Calculated properties

When a dilute Al impurity in In3Te (No. 74) is calculated with r²SCAN+rVV10 (remark: it replaces Te), the enthalpy of solution at saturation is 0.50 eV and the volume change is -14.9 Å³ per solute atom.
When a dilute Cu solute in BaAs3 (C2/m) is calculated with r²SCAN+rVV10 (remark: it replaces As), the enthalpy of solution at saturation is 0.96 eV and the volume change is -1.9 Å³ per solute atom.
When a dilute P impurity in NiPt3Si4 (No. 11) is calculated with r2SCAN (remark: it replaces Si), the enthalpy of solution at saturation is 0.84 eV and the volume change is 0.7 Å³ per solute atom.
When a dilute La impurity in stannite-type Cu2ZnGeTe4 is calculated with r²SCAN+rVV10 (remark: it replaces Ge), the enthalpy of solution at saturation is 2.15 eV and the volume change is 13.8 Å³ per solute atom.
When a dilute Ir impurity in β-Mo2N is calculated with r2SCAN (remark: it replaces Mo), the enthalpy of solution at saturation is 2.10 eV and the volume change is 0.2 Å³ per solute atom.
We ran r2SCAN on a dilute La impurity in Ti2AlN (No. 194) (remark: it replaces Al) and found that its enthalpy of solution at saturation is 2.36 eV and its volume change is 10.2 Å³ per solute atom.
We ran r2SCAN on a dilute Bi impurity in cubic TiAl3 (remark: it replaces Al) and found that its enthalpy of solution at saturation is 2.75 eV and its volume change is 14.1 Å³ per solute atom.
When a dilute F solute on S's site in Nb2PdS6 (C2/m) is calculated with r²SCAN+rVV10, the enthalpy of solution at saturation is 0.53 eV and the volume change is -4.0 Å³ per solute atom.
We ran r²SCAN+rVV10 on a dilute Pt solute in La3TiBi5 (P63/mcm) (remark: it replaces Bi) and found that its enthalpy of solution at saturation is 1.41 eV and its volume change is -5.4 Å³ per solute atom.
When a dilute Cu impurity in ordered W0.5Mo0.5 (No. 227) is calculated with r2SCAN (remark: it replaces Mo), the enthalpy of solution at saturation is 1.32 eV, the volume change is -2.9 Å³ per solute atom and the maximum binding energy between the solute and a neighbouring vacancy is 0.10 eV.
We ran r2SCAN on a dilute Ni impurity in monoclinic Cu6Sn5 (remark: it replaces Cu) and found that its enthalpy of solution at saturation is -0.14 eV and its volume change is -3.9 Å³ per solute atom.
We ran r2SCAN on a dilute Nb impurity in Zr4Fe2N (No. 227) (remark: it replaces Zr) and found that its enthalpy of solution at saturation is -0.38 eV and its volume change is -3.7 Å³ per solute atom.
When a dilute Sn impurity in NbN (No. 225) is calculated with r2SCAN (remark: it replaces Nb), the enthalpy of solution at saturation is 3.30 eV and the volume change is 8.4 Å³ per solute atom.
When dilute carbon substituting for boron (C_B) in CrB-type NiB is calculated with r2SCAN, the enthalpy of solution at saturation is 2.76 eV and the volume change is 0.1 Å³ per solute atom.
When a dilute Mn impurity in SrMg4Sn2 (No. 136) is calculated with r2SCAN (remark: it replaces Mg), the enthalpy of solution at saturation is 0.45 eV, the volume change is -8.1 Å³ per solute atom and the magnetic moment m of the solute is 4.2 μ_B.
We ran r2SCAN on a dilute Au impurity in cubic Laves phase TaCo2 (remark: it replaces Ta) and found that its enthalpy of solution at saturation is -0.30 eV and its volume change is -1.0 Å³ per solute atom.
We ran r2SCAN on a dilute Zn solute in rock-salt TiC (Fm-3m) (remark: it replaces C) and found that its enthalpy of solution at saturation is 2.64 eV, its volume change is 10.9 Å³ per solute atom and its maximum binding energy between the solute and a neighbouring vacancy is -0.12 eV.
When a dilute Se impurity in V2C (No. 164) is calculated with r2SCAN (remark: it replaces C), the enthalpy of solution at saturation is 4.23 eV and the volume change is 12.1 Å³ per solute atom.
We ran r2SCAN on a dilute Ca impurity in CoRu (No. 51) (remark: it replaces Ru) and found that its enthalpy of solution at saturation is 1.92 eV and its volume change is 9.1 Å³ per solute atom.
When a dilute Si impurity in half-Heusler MnAuSb is calculated with r2SCAN (remark: it replaces Sb), the enthalpy of solution at saturation is 0.25 eV and the volume change is -11.8 Å³ per solute atom.
We ran r2SCAN on a dilute Al impurity in ErCd3 (No. 63) (remark: it replaces Cd) and found that its enthalpy of solution at saturation is 0.29 eV and its volume change is -5.0 Å³ per solute atom.
We ran r2SCAN on a dilute Co impurity in Zr3AlN (No. 63) (remark: it replaces Al) and found that its enthalpy of solution at saturation is 0.64 eV, its volume change is -4.9 Å³ per solute atom and its magnetic moment m of the solute is 1.6 μ_B.
When a dilute Cu impurity in Ti3VN4 (No. 221) is calculated with r2SCAN (remark: it replaces V), the enthalpy of solution at saturation is 1.62 eV and the volume change is 0.2 Å³ per solute atom.
We ran r2SCAN on a dilute Zr impurity in Cr2AlC MAX phase (No. 194) (remark: it replaces Cr) and found that its enthalpy of solution at saturation is 1.96 eV and its volume change is 10.2 Å³ per solute atom.